DFT results

r2SCAN meta-GGA predicts that Zr3CN2 [#164] has an E_f of -1.59 eV/atom.